Calculated properties

Crystal & Symmetry & Method & Result \\
\hline
Zr3NbN4 & R-3m, No. 166 & HISS & density of states within about 0.2 eV of the Fermi energy 0.283 states/eV per atom \\
Ti6In2N & Fm-3m, No. 225 & PBEsol & density of states within about 0.2 eV of the Fermi energy 1.469 states/eV per atom; C11 136.3 GPa; C12 141.3 GPa; C44 79.67 GPa \\